[r2SCAN] WC [P-6m2], dissolved Ir, rich limits set by the pure elements or spontaneous vacancies, ignoring other compounds (remark: this method missed its lab check): equilibrium E_a for W-vacancy-assisted diffusion from the ground-state site, W-rich = 10.14 eV, equilibrium E_a for W-vacancy-assisted diffusion from the ground-state site, C-rich = 9.68 eV
[PBEsol (partly with r2SCAN force constants) + T-matrix and Boltzmann transport] wurtzite aluminum nitride [P6_3mc, no. 186], Ni substitutional on Al (Ni_Al), q = -2, S = 1/2, n_def = 1 × 10²⁰ cm⁻³, no scattering by free electrons or holes (remark: the same calculation in r2SCAN missed its lab check on dopants that give free carriers; the defect's scattering is probably a little low; leaves out scattering by the defect's spin or reorientation; sensitive to a small gap between the defect's levels): phonon thermal conductivity normal to the c-axis at 300 K = 115 W/(m K), lattice thermal conductivity along the c axis at 300 K = 112 W/(m K)
[r2SCAN on HSE06 geometries] zincblende gallium(III) arsenide, interstitial W (W_i), charge +2, spin 1, about C3v symmetry, nucleus: Ga with 4 As at 2.38 to 2.53 Å and 1 W at 2.69 Å, 2.69 Å from the atom with the most spin, mean of 3 alike (remark: the isotropic part lacks core polarization; in a test radical the isotropic part was over 25% off the all-electron value): A_iso(⁶⁹Ga) = -55.3 MHz, b(⁶⁹Ga) (axial hf term, A∥ = a + 2b) = -1.25 MHz
[r2SCAN] BeO [P63mc], wurtzite structure, in tension along [10-10], other stresses relaxed: true stress σ at a tensile strain of 13.2% = 38.3 GPa, true stress σ at a tensile strain of 14.1% = 38.2 GPa, true stress σ at a tensile strain of 14.6% = 37.9 GPa, true stress σ at a tensile strain of 14.8% = 37.1 GPa, true stress σ at a tensile strain of 15% = 36.7 GPa
[LDA] bilayer of WSiGeN4 (N-Ge-N-W-N-Si-N from the bottom) on MoSi2N4 sliding from AbBcBbA BcCaCcB to AbBcBbA CaAbAaC stacking, stacking written from the bottom layer up, anion sites capitalized, lattice mismatch fully accommodated by strain (remark: not checked against measurements): a-axis lattice constant = 2.905 Å, change in electrostatic potential difference across the slab (vacuum above minus vacuum below) = -233.3 mV, 2D ferroelectric polarization (half the magnitude of the out-of-plane dipole change per area on switching) = 1.033 pC/m, sliding barrier (out of AbBcBbA BcCaCcB stacking) = 13.64 meV per unit cell, sliding barrier per area (out of AbBcBbA BcCaCcB stacking) = 1.867 meV/Å², sliding barrier (out of AbBcBbA CaAbAaC stacking) = 8.20 meV per unit cell
[B3LYP-D4/C-PCM] first transition state (TS1) for OH⁻ attack on SiF3-OSi(OH)3 (a cluster representing SiO2) leading to Si–O bond rupture in water, 4 further explicit waters, etchant at 1 mol/L, associative path; at this point: Si-O forms (remark: the vibrations don't confirm a saddle): Si–O_LG distance (LG: leaving group) = 1.576 Å, imag. freq. (abs. value) = 19 cm-1, forming Si–O bond distance = 2.784 Å, angle of the bond being formed to the leaving-group bond = 81 degrees
[r2SCAN] molybdenum interstitial in amorphous CaMgSi2O6, charge state 0, ground-state site in each structural model, averaged over models (remark: this method missed its lab check; a learned potential made the glass): distance from Mo to its nearest neighbor = 2.00 Å
[r2SCAN] non-crystalline Ga-Zn oxide of metal composition Ga:Zn = 5:1, Ga atom (bonded to 4 O; to 5 O without the defect; 2.21 Å from the defect) at an O vacancy (charge 0; the missing O was bonded to 3 Ga; nearest metals Ga at 1.5 Å, Ga at 1.6 Å, Ga at 2.2 Å, Ga at 3.1 Å and Zn at 3.5 Å) (remark: not checked against measurements; a learned potential made the glass; with the core hole its sign may differ): Ga 1s binding energy shift in the initial-state approximation, relative to the Ga mean in the pristine film = 0.27 eV, initial-state contribution to the Ga 1s binding energy shift, referenced to the same atom with no defect present = 0.22 eV
[r2SCAN+rVV10] Pd_3 on hydroxylated monoclinic HfO2(-111), terminal OH density 2.3 nm⁻², bridging OH density 2.3 nm⁻², unreacted with the surface (remark: this method missed its lab check): E(heaped or upright) − E(flat-lying) = 0.20 eV
[rev-vdW-DF2] CHNC* → CH* + CN* on Co/Si-terminated CoSi2(110) (remark: not checked against measurements): reaction energy at infinite separation of the adsorbed species = -0.11 eV
[ωB97X-V] exit-channel complex of the gas-phase WH(O)F3 + AlH3 → WH2(O)F2 + AlH2F ligand exchange, in the singlet electronic state: d(W–Al) of the additional bond between the reactants = 2.96 Å, W-Al Mayer bond order (extra bond between the reactants) = 0.19, d(W–H) of the additional bond between the reactants = 1.78 Å, W-H Mayer bond order (extra bond between the reactants) = 0.68, d(F–Al) of the additional bond between the reactants = 1.73 Å, F-Al Mayer bond order (extra bond between the reactants) = 0.79
[r2SCAN] amorphous In-Ga-Zn-O (In:Ga:Zn = 1:4:1), O atom (bonded to 1 In and 2 Ga; 3.06 Å from the defect) at interstitial H (charge -1; as a hydroxyl; nearest metals Ga at 2.3 Å, Ga at 2.4 Å, Ga at 2.6 Å, Ga at 2.7 Å and Ga at 2.8 Å) (remark: such values missed their lab check; a learned potential made the glass; metals trap two of the electrons, and in HSE06 such forms are almost never as stable as charge +1; includes a lasting rearrangement of the glass): ¹⁷O QCC (C_Q) = 4.65 MHz, EFG asymmetry parameter η = 0.43